Ru deposition on an Ru(0001) substrate by thermal ALD with sequential exposures to Ru(CO)5 and then O3 (doses: 10 Pa for 2 s then 100 Pa for 10 s, with 5 s purges) was studied in a mean-field microkinetic model on rev-vdW-DF2 (worse than guessing on published processes) (remark: this model missed its lab check; the model has no sink for the precursor's carbon, so any that stays limits growth; rests on which adsorbates are assumed to crowd each other; the precursor may go on decomposing, so the real window may end far lower; the film may be impure), where its minimum ALD-window substrate temperature (50–400 °C scanned) equals 50 °C. Within a mean-field microkinetic model on rev-vdW-DF2 (worse than guessing on published processes), plasma-free ALD of Rh metal on Rh(111) by successive pulses of RhCl3, CH3CH2I and H2 (doses: 10 Pa for 2 s then 100 Pa for 10 s then 100 Pa for 10 s, with 5 s purges) (remark: this model missed its lab check; by-products leave only because the model's crowding weakens their binding; near this end, growth may be false, as a reactant would probably just condense) is found to have a minimum ALD-window substrate temperature (50–400 °C scanned) of 125 °C and an atomic layer deposition window, upper temperature (scanned 50–400 °C) of 275 °C.